Simulation summary

Compound & Symmetry & Case & Functional & Remark & Surface energy per unit area [J/m^2] & experiment \\
\hline
Ni-Ag compound NiAg & R-3m, rhombohedral & (10-10) surface plane, 5.4 Å thick film & DFT-LDA & doubtful: it includes the strain energy of another functional's geometry & 1.89 & - \\
Si2GeC & Cm, monoclinic & (010) surface plane, 8.6 Å thick film & PET-OMAD-S (machine-learned potential) & - & 0.89 & - \\
B1 magnesium sulphide & - & (001) surface plane, 15.5 Å thick film & AM05 & - & 0.50 & - \\
Ru-Co-Cu compound RuCoCu2 & P3m1, trigonal & (11-20) surface plane, 3.9 Å thick film & DFT (PBEsol) & - & 2.49 & - \\
CsCl-type MgSc & - & (110) surface plane, 10.1 Å thick film & MACE-MPA-0 (machine-learned potential) & - & 0.98 & - \\
cadmium mercury sulfide (CdHg2S3) & P3m1, trigonal & (11-20) surface plane, 6.2 Å thick film & DFT (PBEsol) & - & 0.33 & - \\
thallium titanium fluoride (Tl2TiF6) & P-3m1, trigonal & (11-20) surface plane, 11.8 Å thick film & PET-MAD-S 1.6 (machine-learned potential) & - & 0.25 & - \\
ordered Zr0.5Ti0.5Si2 & F222, orthorhombic & (110) surface plane, 6.4 Å thick film & DFT (PBE) & - & 1.95 & - \\
hcp cadmium metal & - & (0001) surface plane, 13.2 Å thick film & PET-OMat-S (machine-learned potential) & - & 0.27 & Cd (phase not stated): mean surface energy 0.67 J/m² (573 K) \\
Pb2SnSe2Te & Imm2, orthorhombic & (010) surface plane, 9.3 Å thick film & DFT (PBE) & doubtful: it includes the strain energy of another functional's geometry & 0.16 & - \\
BiInAsSb & R3m & (11-20) surface, 4.1 Å film & DFT (PBEsol) & - & 0.30 & - \\
lanthanum cobalt germanide (LaCo2Ge2) & I4/mmm, tetragonal & (101) surface plane, 11.4 Å thick film & DFT (PBE) & - & 1.38 & - \\
titanium tantalum silicide (TiTaSi4) & F222, orthorhombic & (110) surface plane, 8.3 Å thick film & DFT (PBE) & - & 2.40 & - \\
Ga2AlAs2Sb & P3m1, trigonal & (11-20) surface plane, 10.4 Å thick film & PET-MAD-S 1.6 (machine-learned potential) & - & 0.65 & - \\
Hf2CO & R-3m, rhombohedral & (10-10) surface plane, 3.7 Å thick film & DFT (PBEsol) & - & 2.62 & - \\
Pt-Au-Sn compound PtAuSn2 & P-3m1, trigonal & (11-20) surface plane, 6.4 Å thick film & PET-OMAD-S (machine-learned potential) & - & 0.95 & - \\
tetragonal zirconium oxide & - & (100) surface plane, 12.7 Å thick film & DFT-LDA & doubtful: it includes the strain energy of another functional's geometry & 1.60 & ZrO2 (tetragonal, P42/nmc): mean surface energy 0.9 J/m² (powder, nanostructure, surface enthalpy, nanocrystalline, area from XRD crystallite size, oxide melt solution calorimetry) \\
C40 vanadium disilicide & - & (0001) surface plane, 6.4 Å thick film & DFT (PBEsol) & doubtful: it includes the strain energy of another functional's geometry & 2.48 & - \\
tantalum tungsten nitride (TaW2N3) & P-6m2, hexagonal & (11-20) surface plane, 4.4 Å thick film & rev-vdW-DF2 & doubtful: it includes the strain energy of another functional's geometry & 2.68 & - \\
tetragonal hafnium dioxide & - & (100) surface plane, 9.0 Å thick film & r2SCAN meta-GGA & doubtful: it includes the strain energy of another functional's geometry & 1.75 & - \\
SnGe4SeTe4 & R3m, rhombohedral & (11-20) surface plane, 8.4 Å thick film & DFT (PBE) & doubtful: it includes the strain energy of another functional's geometry & 0.20 & - \\
shcherbinaite (vanadia) & - & (010) surface plane, 5.8 Å thick film & PET-OMat-S+D3(BJ) (machine-learned potential) & - & 0.84 & - \\
ScTaC2 & R-3m & (11-20) surface, 4.8 Å film & DFT (PBE) & - & 3.33 & - \\
WMo & Cmmm & (010) surface, 6.7 Å film & RPBE & doubtful: it includes the strain energy of another functional's geometry & 2.95 & - \\